Calculations on SbAsOSeS in P2_1/c with r²SCAN+D4 yield a computed bandgap of 1.21 eV.